Formula; Space group; Case; Theory; Remark; Surface energy [J/m2]
NbW; #129; (001) face, 19.4-Å-thick slab; r²SCAN+SOC; -; 3.0
Cs2PaF7; #15; (001) face, 10.4-Å-thick slab; DFT-PBEsol; -; 0.1
InCrO3; Pnma; (001) surface, 5.2 Å film; DFT-PBEsol; not the ground state; 1.4
lanthanum diarsenide; #14; (001) face, 5.1-Å-thick slab; DFT (LDA); -; 1.1